With HSE06@PBE, we obtain for a 2D sheet of Sb4S3Te3 a CBM depth below vacuum of 4.53 eV. With GGA-PBE, we obtain for a neutral Mg vacancy (VMg) in rutile MgF2 (simulation box of 24 atoms) a net spin magnetisation per cell of 2 μB and a maximum local spin moment of 0.373 μB. Calculations on a Ti2SiGe3(100) slab (space group C2) (film 6.4 angstroms in thickness) with GGA-PBEsol yield an E_surf of 1.71 J/m^2. Calculations on a neutral N vacancy (VN) (site 4 of 4) in chromium molybdenum nitride CrMoN2 (space group P3m1) (simulation box of 32 atoms) with GGA-PBEsol yield a N(E) within ~0.4 eV of E_F of 0.542 states/eV per atom.